NbBSe [#166], +1.5% uniaxial strain along [1-100] by r2SCAN+D3(BJ) (remark: without LO-TO splitting) -> highest zone-center phonon frequency 674 cm⁻¹
Sn3S4Se2 [C2/m] by HSE06+D3(BJ) (remark: without LO-TO splitting) -> highest zone-center phonon frequency 337 cm⁻¹
HgZn4Te5 [R3m], +3% uniaxial strain along [1-100], other dimensions held by Stillinger-Weber (force field) (remark: without LO-TO splitting) -> highest zone-center phonon frequency 268 cm⁻¹
BaSbAsO₆ [#149] by PBEsol (remark: without LO-TO splitting) -> highest zone-center phonon frequency 677 cm⁻¹
Hg₅Be₃S₆Se₂ [#156] by PBEsol (remark: without LO-TO splitting) -> highest zone-center phonon frequency 623 cm⁻¹
ordered Ba₀.₅Sr₀.₅Te [#123] by PBEsol (remark: without LO-TO splitting) -> highest zone-center phonon frequency 120 cm⁻¹
ZrHf₂Se₂Te₄ [#156], +1.6% uniaxial strain along [11-20], other dimensions held by rVV10 (remark: without LO-TO splitting) -> highest zone-center phonon frequency 218 cm⁻¹
ScRbTe₂ [#194] by LDA (remark: without LO-TO splitting) -> highest zone-center phonon frequency 249 cm⁻¹